{"compound": "Ca2TeO5", "space_group": "#15", "method": "r2SCAN meta-GGA", "average volume of calcium atoms by Bader partitioning [Å³]": 12.3, "average volume of tellurium atoms by Bader partitioning [Å³]": 8.6, "average volume of oxygen atoms by Bader partitioning [Å³]": 14.6}
{"compound": "La10Sn3P3", "space_group": "#189", "method": "r2SCAN meta-GGA", "average partial charge on lanthanum by Bader partitioning [e]": 1.14, "average partial charge on tin by Bader partitioning [e]": -1.85, "average partial charge on phosphorus by Bader partitioning [e]": -1.79}